First-principles data

tetragonal Ir2 Li1 Na1 Sn2 Ti2 (P4̄m2) by RPA@r2SCAN -> mixing energy relative to LiTiIrSn and NaTiIrSn in the F4̄3m structure 10.10 meV/atom